Calculated properties

- polar orthorhombic (Pca21) ZrO2 with La on 9.38% of the cation sites and V on 9.38% of the cation sites, stress-free, one quasi-random Zr26La3V3O64 cell, lowest unconstrained path found for polarization reversal in 32 formula units: LDA (remark: not checked against measurements; the polar phase is strongly distorted) ΔE_sw (switching barrier) 18.1 meV per formula unit
- the aqueous cleavage of the Si-O bond of Si(OH)F2-OH by HF with H3PO4, 3 further explicit waters, etchant at 1 mol/L, its parts already together, associative path: r2SCAN-D4/SMD//B3LYP-D4 (remark: this method missed its lab check) relative Gibbs energy of the pre-reactive complex (25 °C, separated reactants as zero) 11.8 kJ mol⁻¹, activation free energy from the separated reactants to the first transition state (Si–F bond formation) at 25 °C 25.4 kJ mol⁻¹, Gibbs energy change from the separated reactants to the first intermediate (adduct) at 25 °C -3.0 kJ mol⁻¹, ΔG of TS2 vs. separated reactants (H transfer, 25 °C) 3.9 kJ mol⁻¹, second-intermediate free energy referenced to the free reactants (adduct, 25 °C) 7.5 kJ mol⁻¹, ΔG_PC relative to isolated reactants (T = 25 °C) 2.6 kJ mol⁻¹
- Cu2Al3 (space group P-3m1), nitrogen interstitial defect paired with a vacancy on the aluminum sublattice, Al vacancy at Wyckoff 1a: PBEsol + defect scattering theory (remark: not checked against measurements; only metastable, as the same atoms are lower as a pair) Tr(Δρ_0)/(3c) (c → 0) 31.7 μΩ cm per at.%
- gaseous GeCl3(dmae), name: trichloro(2-dimethylaminoethoxy)germane: G0W0@ωB97X-D3(BJ)//ωB97X-D3(BJ) electron binding energy of occupied level 1, numbered downward from the highest with degenerate levels taken together 10.7 eV, electron binding energy of occupied level 2, numbered downward from the highest with degenerate levels taken together 10.7 eV, electron binding energy of occupied level 3, numbered downward from the highest with degenerate levels taken together 11.0 eV, electron binding energy of occupied level 4, numbered downward from the highest with degenerate levels taken together 11.6 eV, electron binding energy of occupied level 5, numbered downward from the highest with degenerate levels taken together 11.6 eV, electron binding energy of occupied level 6, numbered downward from the highest with degenerate levels taken together 11.9 eV
- monoclinic zirconia (space group P21/c), zirconium-site germanium paired with zirconium-site magnesium, minimum-energy configuration at every charge state: HSE (remark: the pair may not be bound; not checked against measurements) trace of the relaxation volume tensor for q = -4, E_F at the VBM 11.1 Å³, relaxation volume ΔV_rel of the -4 charge state, Fermi energy at the conduction band edge 13.4 Å³, biaxial strain coefficient of the formation energy ((001) plane, tensile strain positive) in charge state -4, Fermi energy at the valence-band maximum -291 meV/%, slope of defect formation energy vs. tensile strain, uniaxial stress along [100], charge -4, Fermi level at the valence band edge -219 meV/%
- added carbon atom in amorphous Ru70Ta30, average over structural realizations: r2SCAN on a learned potential's geometries (remark: a learned potential made the glass; too high, as those sites weren't relaxed in DFT) median ΔE of the other sites relative to the lowest-energy site 1.21 eV
- CH3CH2I* → CH2CH2I* + H* on Mo(110) already carrying 5.3 × 10¹⁴ Br adatoms/cm², surface cell area 1.12 nm²: harmonic transition-state theory on optB88-vdW//rev-vdW-DF2 (remark: the same calculation in rev-vdW-DF2 missed its lab check on clean surfaces' barriers; the layer rearranges into a higher form than its reference, and a lower one may exist; the saddle is mainly another motion than the bond's breaking; further bonds break past the saddle) log10(k_f/s⁻¹) at 200 °C 11.0, log10(k_f/s⁻¹) at 300 °C 11.4, log10(k_f/s⁻¹) at 400 °C 11.6
- ZnTe (space group F-43m), interstitial H, net spin 1 μB at charge 0 and 0 μB at charge -1: HSE (remark: one charge is never the lowest (negative U)) mass-weighted atomic displacement between the relaxed 0 and -1 charge states 14.61 amu^½ Å, peak atomic displacement for the 0/-1 charge-state pair 2.39 Å
- c-boron nitride, nickel interstitial defect, neutral charge state: r2SCAN + T-matrix (remark: not checked against measurements; rough, as a distortion around the defect is nearly unstable) lowest resonant phonon-scattering frequency, sharp or broad, from the scattering phase shifts 2.8 THz
- Ti(CH3)Cl adsorbed on the TiSi2 (131) facet terminated by silicon and titanium (C54 structure, a axis shortest, c axis longest): r2SCAN+rVV10//rev-vdW-DF2 (remark: the same calculation in rev-vdW-DF2 missed its lab check) formation energy w.r.t. Ti(s) + CH4(g) + HCl(g) + H2(g) -3.31 eV
- rearranged form of fluorinated α-Al2O3(1-102), with terminal F and bridging F, after replacing 4.9 O per nm² by 2 F each, removal of one surface atom as AlF3(g), 1.22 nm² surface cell: rev-vdW-DF2//r2SCAN+rVV10 (remark: not checked against measurements; a rebuilt layer, which a real surface needn't reach; an upper bound) lowest-energy removal cost among the sites examined, any ligands taken off the surface 3.01 eV
- tungsten disulfide, sulfur recoil atom, 2H polytype, bonded to 3 W, 150-atom supercell at 0 K, r2SCAN+rVV10 lattice, recoil along [0.8 -1 0.2 -0.14], 60° off a bond direction, passing 1.4 Å from the S atom 2.8 Å ahead, single trajectory at 14.3 eV recoil: r2SCAN molecular dynamics displacement of the primary knock-on atom from its lattice site at 442.38 fs 4.41 Å, displacement of the primary knock-on atom from its lattice site at 664.1 fs 5.12 Å
- uncovered (0001) face of cobalt, C atom (in C4H9S; bonded to 2 H and 2 C; one of 2 alike) of reacted BuSH (split into C4H9S (on Co) and H (on Co)), adsorbed at an areal density of 1.19/nm²: PBEsol ΔSCF on r2SCAN+rVV10 geometries (remark: not checked against measurements; other products may be lower; the hole is probably overscreened in this small cell) core-level C 1s binding-energy shift (relative to C bonded to 2 H and 2 C in gaseous BuSH, the lower in binding energy of 2 such, after adding the adsorbate-free surface's work function) -1.04 eV
- CH3CH2OH* → CH3CHOH* + H* on Ir(111) already carrying 7.8 × 10¹⁴ Cl adatoms/cm², surface cell area 1.03 nm²: rev-vdW-DF2 (remark: the search may have missed a lower arrangement of the layer; the barrier may be too low, as DFT didn't follow the whole path) C-H bond length in the transition state (breaking bond) 1.69 Å, transition-state imaginary-mode wavenumber with immobile slab atoms, sign dropped 178 cm-1, net Bader charge of the adsorbate at the transition state 0.44 e, zero-point vibrational energy correction to the forward reaction barrier -0.17 eV
- copper (space group Fm-3m), (111) cleavage with In replacing Cu atoms at the fracture plane, 1 In per primitive in-plane unit cell (planar density 18.09 × 10¹⁴ cm⁻²), electrically neutral cell, fracture plane between layers originally 2.06 Å apart: r²SCAN (remark: not checked against measurements) rigid ΔW_sep per In atom (doped minus pure crystal) -0.68 eV, σ_max of the rigid traction–separation curve 7.33 GPa, change in peak cohesive stress (σ_max − σ_max,pure)/σ_max,pure -67.0 %
- rutile SnO2, clean (110) surface, ordered monolayer of the thiol C10H5F17S (R-SH → RS* + H*, R = 1H,1H,2H,2H-perfluorodecyl, H* on a surface anion), surface density 3.11 molecules per nm², 2 in each cell: BEEF-vdW on rev-vdW-DF2 geometries (remark: this kind of calculation missed its lab check; sensitive to the slab's thickness; such changes were mostly too negative) coating-induced work function change Δφ from the vacuum level shift under flat-band conditions -0.14 eV